Calculated properties

Crystal & Case & Functional & Remark & Average length of the stretching bonds [angstrom] \\
\hline
α-cristobalite SiO2(101) with 4.9 single silanols per nm² & band of the symmetric C-H stretch of CH2 bonded to C and O (the lower in wavenumber of 2 such; one mode per cell) at the reacting site after the step O-HfCl3* + glycol → O-HfCl2(OCH2CH2OH)* + HCl (earlier: HfCl4 binds at O-H and loses Cl as HCl), 1.6 nm² cell & PBEsol & another conformer than in r2SCAN+rVV10; the product may have lower forms & 1.108 \\
β-Si$_{3}$N$_{4}$(10$\bar{1}$0) with 4.5 NH$_{2}$/nm² and 4.5 NH/nm² & band of the antisymmetric N-H stretch of hydrogen-bonded NH2 bonded to Si (one mode per cell) at the reacting site after the step N-H* + SiMe3(NMe2) → N-SiMe3* + HNMe2, computational cell 1.3 nm² in area & PBEsol & the product may have lower forms & 1.026 \\